TlGdW2O8 (P-3m1) was studied in DFT (r2SCAN), where its electron DOS mass m_de equals 2.5 m0, its effective density of states in the conduction band at 300 K equals 9.8e+19 cm^-3, its separation between the lowest conduction band and the next one of the same spin equals 0.00 eV, its energy separation to the opposite-spin conduction band minimum equals 0.16 eV, its hole effective mass equals 2.9 m0 and its density-of-states mass m_d* for holes equals 4.4 m0.

Within DFT (r2SCAN), Sn4Cu4Zr3 (No. 121) is found to have an electron occupation of the 4d subshell per zirconium atom of 3.2, an occupied Zr 4d band centre relative to E_F of -2.24 eV, an electron occupation of the 3d subshell per copper atom of 9.6, an occupied Cu 3d band centre relative to E_F of -3.68 eV, an electron occupation of the 5s subshell per tin atom of 1.4 and an occupied Sn 5s band centre relative to E_F of -7.63 eV.

GaIn3La2 (No. 25) was studied in DFT (r2SCAN), where its average volume of lanthanum atoms by Bader partitioning equals 26.0 Å^3, its average volume of indium atoms by Bader partitioning equals 30.5 Å^3 and its average volume of gallium atoms by Bader partitioning equals 26.2 Å^3.

CdAlRhO4 (P4122) was studied in DFT (r2SCAN), where its principal EFG component V_zz at the Cd site equals 1.55 ×10²¹ V/m², its EFG asymmetry parameter η at the Cd site equals 0.64, its principal EFG component V_zz at the Al site equals -1.25 ×10²¹ V/m², its EFG asymmetry parameter η at the Al site equals 0.23, its unsigned quadrupole coupling constant (QCC) of Al equals 4.43 MHz and its highest ν_NQR(Al) equals 1.32 MHz.

BiRb3Se3 (No. 198) was studied in r²SCAN+rVV10 shifted to the HSE06 gap, where its long-wavelength refractive index equals 2.17, its ion-clamped dielectric constant equals 4.69, its real part of the complex refractive index at 589 nm equals 2.35, its Abbe number equals 6.6, its direct absorption onset at α = 1 μm⁻¹ equals 2.89 eV and its calculated blueshift of the absorption onset from the bandgap equals 0.00 eV.

Within DFT (r2SCAN), Ca2Zn3Al4Sn (P-4m2) is found to have an E_f of -0.28 eV atom⁻¹.

Within r²SCAN+rVV10, C11H7ClFN3O (No. 9) is found to have an unsigned quadrupole coupling constant (QCC) of Cl of 68.8 MHz, a highest ν_NQR(Cl) of 34.4 MHz, a principal EFG component V_zz at the F site of 27.5 ×10²¹ V/m² and an EFG asymmetry parameter η at the F site of 0.16.

Within DFT (r2SCAN), Tc2Lu5O12 (No. 12) is found to have a mean Bader effective charge Q_B of Lu of 2.22 e, a mean Bader effective charge Q_B of Tc of 2.12 e and a mean Bader effective charge Q_B of O of -1.28 e.

Rh6LaGe3Sb (No. 187) was studied in DFT (r2SCAN), where its ε″ (interband, 0.5 eV) equals 24, its ε″ (interband, 0.75 eV) equals 44, its ε″ (interband, 1 eV) equals 24, its ε″ (interband, 1.25 eV) equals 28, its ε″ (interband, 1.5 eV) equals 30 and its ε″ (interband, 2 eV) equals 20.

Within DFT (r2SCAN), Fe4HfMg (No. 216) is found to have a magnetization M of 1.36 Bohr magnetons per atom.

Within r²SCAN+rVV10, Zn2MgBaBr8 (No. 147) is found to have a Zn–Br nearest-neighbor distance of 2.40 angstrom, a Mg–Br nearest-neighbor distance of 2.64 angstrom and a Ba–Br nearest-neighbor distance of 3.64 angstrom.

Within DFT (r2SCAN), Al4PdIrBa2 (No. 38) is found to have a Re(ε) at 633 nm of -3.2 and an ε_2 at 633 nm of 9.1.

Within hybrid DFT (HSE06), YSiTe3 (No. 162) is found to have a calculated band-gap energy of 1.49 eV.

Within DFT (r2SCAN), NiCo3Zr4 (No. 25) is found to have a bulk modulus B of 132 GPa.

Within DFT (r2SCAN), PtPd2Ge2 (No. 36) is found to have a Pd–Ge nearest-neighbor distance of 2.52 angstrom and a Pt–Ge nearest-neighbor distance of 2.52 angstrom.

IrTiLa (No. 129) was studied in DFT (r2SCAN), where its cell volume per atom equals 22.3 Å^3/atom.